We ran PET-OMat-S (machine-learned potential) on Cu₃AsSe₄ in No. 6 (remark: without LO-TO splitting) and found that its highest zone-center phonon frequency is 212 cm-1. When Sc4Co2NiZn in R-3m is calculated with PBEsol (remark: without LO-TO splitting), the highest zone-center phonon frequency is 269 cm-1. When CsAgBr₂Cl in No. 139 is calculated with PBEsol (remark: without LO-TO splitting), the highest zone-center phonon frequency is 277 cm-1. When LiScHf₂O₆ in No. 146 is calculated with PBEsol (remark: without LO-TO splitting), the highest zone-center phonon frequency is 768 cm-1.